Randomly distributed substitutional Al on Zr sites in Zr4Al3 (P6/mmm, no. 191) (6.2 defects per 100 lattice sites, i.e. 11% of the Zr sublattice) was studied in DFT-PBEsol, where its typical nearest-neighbour Al–Al separation equals 2.66 Å, its typical shortest Al–Zr distance for each Al atom equals 2.99 Å and its typical nearest-neighbour Zr–Zr separation equals 2.84 Å.